Calculated properties

CuAu-ordered GaAlAs2 (P-4m2), interstitial K, an ordered alloy / HSE / distance between K and its nearest neighbor Ga in the +1 charge state 2.71 Å